Computed values

r2SCAN+U gives Mg9V10O24 [P-1] a conduction-band density-of-states effective mass of 6.7 m_e, a conduction-band effective DOS at room temperature of 4.3e+20 cm⁻³, an energy separation to the next conduction band of the same spin of 0.00 eV, an opposite-spin CB edge relative to the overall CB minimum of 0.04 eV, a hole effective mass m_p* of 12 m_e and a valence-band density-of-states effective mass of 7.2 m_e. r2SCAN+rVV10 gives Cs2Cu2PaSe4 [C2/m] a Cu–Se nearest-neighbor distance of 2.46 Å, a Pa–Se nearest-neighbor distance of 2.85 Å and a Cs–Se nearest-neighbor distance of 3.51 Å. r2SCAN+rVV10 predicts that sodium tetrachlorogallate [P212121] has a pressure coefficient of the band gap dE_g/dP of 8.8 meV/GPa, a calculated bandgap volume deformation potential α_V of -0.15 eV, a calculated volume deformation potential of the minimum direct band gap of -0.16 eV and a bulk modulus under hydrostatic loading of 16.5 GPa. r2SCAN+U gives K2USbO6 [Fm-3m] a volume per atom of 14.2 Å^3/atom. r2SCAN meta-GGA predicts that Ca2MgRh4Ge3 [P-4m2] has a bare intraband plasma frequency ħω_p of 3.84 eV, an unscreened plasma energy (minimum over polarisation directions) of 3.77 eV, a lowest plasmon energy ħω_pl of 14.76 eV, a plasmonic quality factor −ε_1/ε_2 at 633 nm of 0.21, a total solar absorptance of an opaque surface of 40 % and a luminous transmittance of a 10 nm thick film of 27 %. r2SCAN+rVV10 gives CsTl2BrF2 [P21/m] a Tl–F nearest-neighbor distance of 2.39 Å, a Cs–F nearest-neighbor distance of 2.91 Å and a Tl–Br nearest-neighbor distance of 3.11 Å. r2SCAN meta-GGA gives Ca2Pt4GaGe3 [P-4m2] a plasma frequency ω_p of 4.58 eV, a v_F,rms of 5.53 ×10⁵ m/s, a ρ_0λ product of 13.3 ×10⁻¹⁶ Ω m², a minimum plasma energy ħω_p of 2.59 eV, a ħω_p (max) of 5.30 eV and a ρλ product along the best axis of 9.88 ×10⁻¹⁶ Ω m². r2SCAN meta-GGA gives ordered Zr0.5Ti0.5B2 [Immm] a mean imaginary part of the interband dielectric function from 800 to 2500 nm of 33. r2SCAN meta-GGA predicts that BaVSeS2 [Amm2] has a volume per atom of 23.5 Å^3/atom. HSE06 hybrid DFT gives Sc2FeC2 [Pnma] a calculated band gap of 0.00 eV. r2SCAN+rVV10 gives Sr4SbP2 [I-42d] a reflectance at 450 nm of 36 %, a reflectance at 550 nm of 23 %, a reflectance at 633 nm of 17 % and a reflectance at 650 nm of 16 %. r2SCAN meta-GGA gives Na2ZrGeSe4 [P2/m] a ⟨q_Bader⟩(Na) of 0.86 e, a ⟨q_Bader⟩(Zr) of 2.04 e, a ⟨q_Bader⟩(Ge) of 0.81 e and a ⟨q_Bader⟩(Se) of -1.14 e. r2SCAN meta-GGA predicts that Ca2Rh2ZnAl [Ibam] has a real part of the dielectric function at 633 nm of -6.8 and an imaginary part of the dielectric function at 633 nm of 14. r2SCAN meta-GGA predicts that Pd2Zn13 [C2/m] has a ⟨q_Bader⟩(Pd) of -0.61 e and a ⟨q_Bader⟩(Zn) of 0.09 e. r2SCAN+rVV10 predicts that LaYSb [P4/nmm] has a N_5d(E_F) of La in states/(eV·La atom) of 0.96, a N_4f(E_F) of La in states/(eV·La atom) of 0.073, a N_4d(E_F) of Y in states/(eV·Y atom) of 0.91, a N_5s(E_F) of Sb in states/(eV·Sb atom) of 0.008 and a N_5p(E_F) of Sb in states/(eV·Sb atom) of 0.098. r2SCAN meta-GGA predicts that Ca5CuZn4 [P4/mmm] has an average Bader volume of Ca of 15.3 Å³, an average Bader volume of Cu of 31.1 Å³ and an average Bader volume of Zn of 32.9 Å³. r2SCAN+rVV10 predicts that C12H22Si2 [P21/c] has a bulk modulus B_0 of 9 GPa. r2SCAN+rVV10 gives La3AlTiSe7 [P63] a pressure coefficient of the band gap dE_g/dP of -17.5 meV/GPa, a calculated bandgap volume deformation potential α_V of 0.91 eV, a calculated volume deformation potential of the minimum direct band gap of 0.79 eV, a d ln μ/d ln V of the magnetic moment μ of 0.04 and a bulk modulus under hydrostatic loading of 52.1 GPa. r2SCAN meta-GGA predicts that Sc2Co2Si [C2/c] has a d ln μ/d ln V of the magnetic moment μ of 3.66 and a bulk modulus under hydrostatic loading of 123 GPa. r2SCAN+U predicts that t-lithium iron dioxide [Pna21] has a Fe–O nearest-neighbor distance of 1.87 Å and a Li–O nearest-neighbor distance of 1.97 Å. r2SCAN meta-GGA predicts that Ba2Cu15Zn2 [R-3m] has a barium 5p occupation number per atom of 6.0, a barium 5p band centre (filled states only, Fermi level at zero) of -13.48 eV, a copper 3d occupation number per atom of 9.8, a copper 3d band centre (filled states only, Fermi level at zero) of -3.15 eV, a zinc 3d occupation number per atom of 10 and a zinc 3d band centre (filled states only, Fermi level at zero) of -7.77 eV. r2SCAN+U gives Na2SrV3O9 [P21/c] an electron effective mass at 4° from the normal to the bc plane of 4.1 m_e. r2SCAN meta-GGA gives Y6IrZn5 [Cmmm] a reflectance at 450 nm of 47 %, a reflectance at 550 nm of 47 %, a reflectance at 633 nm of 48 % and a reflectance at 650 nm of 48 %. r2SCAN meta-GGA predicts that the 193Ir Mössbauer spectrum of BiZn2IrO8 [Cmmm] has an iridium isomer shift referenced to metallic iridium of 1.47 mm/s. r2SCAN+U predicts that CeEuAl3O7 [Cmm2] has a width of the fully spin-polarized energy window below the VBM of 4.67 eV and an E_CBM(opposite spin) − E_CBM of 0.28 eV. r2SCAN meta-GGA gives Sc4Pd2CuAu [R-3m] a resistivity–mean free path product along the worst axis of 9.99 ×10⁻¹⁶ Ω m². HSE06 hybrid DFT gives Ca2Fe2Si5O14(OH) [P-1] a maximum absolute local magnetic moment on Fe (atomic-sphere integration) of 4.05 μB and a maximum absolute local magnetic moment on O (atomic-sphere integration) of 0.10 μB. r2SCAN meta-GGA gives RhPt2 [P-3m1] a magnetization M of 0.00 μB/atom. r2SCAN meta-GGA predicts that Hf2C [Fd-3m] has a C11 of 206 GPa, a C12 of 126 GPa and a C44 of 122 GPa. r2SCAN meta-GGA predicts that CeIrGe [Pnma] has a bare intraband plasma frequency ħω_p of 2.46 eV, an unscreened plasma energy (minimum over polarisation directions) of 2.28 eV, a lowest plasmon energy ħω_pl of 16.03 eV, a total solar absorptance of an opaque surface of 45 %, a luminous transmittance of a 10 nm thick film of 23 % and a bandwidth of hyperbolic dispersion of 0.00 eV. r2SCAN meta-GGA gives MnGa2AlS6 [C2/c] a modulus of rigidity of 39.5 GPa, an E of 102 GPa, a Poisson ratio of 0.29, a density of 3.59 g/cm³, a bulk modulus under hydrostatic loading of 80.3 GPa and a Ranganathan–Ostoja-Starzewski anisotropy index of 0.75. r2SCAN shifted to the HSE06 gap predicts that Y2(CN2)NBr [Cmmm] has a refractive index extrapolated to infinite wavelength of 2.18, an ε_∞ of 4.76, a RI at 589 nm of 2.25, a birefringence in the long-wavelength limit of 0.141, a double refraction for 589 nm light of 0.155 and a V-number of 22.